First-principles data

HfIrSn (Pnma) by SevenNet-l3i5 (machine-learned potential) => heat of formation -0.55 eV/atom